Compound & System & Functional & Remark & Reaction energy for filling the oxygen vacancy with ½F2 (charge state 0 → +1, Fermi level at the CBM, negative if favorable) [eV] & Reaction energy for filling the oxygen vacancy with ½F2 (charge state +2 → +1, Fermi level at the CBM, negative if favorable) [eV] \\
\hline
F on O's site in amorphous InGaZnO4 of low density (5.53 g/cm³) & mean over sites & HSE06 & a learned potential made the glass; not checked against measurements & -4.27 & -4.58 \\
F occupying the oxygen site in amorphous 5:1:6 In-Ga-Zn oxide & O site with In–O bonds of 2.03 and 2.09 Å and Zn–O bonds of 2.05 and 2.44 Å before substitution & HSE06 & a learned potential made the glass; not checked against measurements; one site in one model & -3.90 & -4.20 \\